First-principles data

[PET-OMAD-S (machine-learned potential)] AlHgLuC2 (space group P-4m2, tetragonal): frequency of the lowest Γ-point optical mode (negative values denote imaginary frequencies) = -137.3 cm⁻¹
[SevenNet-0 (machine-learned potential)] YIr2Si2 (space group I4/mmm): frequency of the lowest Γ-point optical mode (negative values denote imaginary frequencies) = 93.71 cm⁻¹
[SevenNet-l3i5 (machine-learned potential)] ordered InP0.25Sb0.75 (space group P-4m2, tetragonal), on the lattice of In4AsSb3: frequency of the lowest Γ-point optical mode (negative values denote imaginary frequencies) = 33.82 cm⁻¹
[LDA] δ-WN (space group P-6m2), -0.8% uniaxial strain along [1-100]: frequency of the lowest Γ-point optical mode (negative values denote imaginary frequencies) = 500.1 cm⁻¹
[LDA] hexagonal sodium phosphide (space group P6_3/mmc, hexagonal): frequency of the lowest Γ-point optical mode (negative values denote imaginary frequencies) = 84.96 cm⁻¹
[PBEsol] Cu2AgIn (space group F-43m): frequency of the lowest Γ-point optical mode (negative values denote imaginary frequencies) = 114.5 cm⁻¹
[PBE] ordered InGa0.5Al0.5O3 (space group R3, rhombohedral): frequency of the lowest Γ-point optical mode (negative values denote imaginary frequencies) = 134.7 cm⁻¹
[PBEsol] ordered In0.5Ga0.5AlO3 (space group Cm, monoclinic): frequency of the lowest Γ-point optical mode (negative values denote imaginary frequencies) = 76.77 cm⁻¹
[PBE] tetragonal tin monophosphide, -2% biaxial strain in the (001) plane: frequency of the lowest Γ-point optical mode (negative values denote imaginary frequencies) = 221.0 cm⁻¹
[PBEsol] tetragonal PbTiO3 (space group P4mm), at 7.5 GPa: frequency of the lowest Γ-point optical mode (negative values denote imaginary frequencies) = 50.08 cm⁻¹, average electronic part of the relative permittivity = 7.983, orientationally averaged refractive index in the long-wavelength limit = 2.825 [observed: PbTiO3 (P4mm) at ambient pressure: electronic permittivity = 6.25; PbTiO3 (tetragonal, P4mm) at ambient pressure: refractive index = 2.75 (at 589 nm)]
[PBE+D3(BJ)] LiAlBr4 (space group Cmmm) (remark: doubtful): frequency of the lowest Γ-point optical mode (negative values denote imaginary frequencies) = -56.22 cm⁻¹
[MACE-MPA-0 (machine-learned potential)] HfAl2PbO6 (space group P4/mmm, tetragonal): frequency of the lowest Γ-point optical mode (negative values denote imaginary frequencies) = -188.1 cm⁻¹